First-principles data

1. monoclinic hafnium oxide, substitutional phosphorus on the oxygen site, threefold O site, charge +1, P relaxed off the site, like an interstitial beside a vacancy: r2SCAN interatomic distance between P and the closest of the oxygen atoms neighboring it or its unrelaxed position 1.77 Å, longitudinal spring constant between phosphorus and its nearest oxygen atom among the neighbors of its relaxed and initial positions 10.7 eV/Å², distance r(P–Hf) to the 2 nearest Hf atoms adjacent to P or to its site before relaxation 2.47 Å, P–Hf stretching force constant for the 2 nearest Hf atoms among the neighbors of P and of its initial site 10.0 eV/Å², d(P–Hf) for the 3rd closest Hf neighboring P or its starting site 2.55 Å, radial force constant for the 3rd shortest P–Hf contact (counting Hf atoms neighbouring P or its unrelaxed site) 6.6 eV/Å²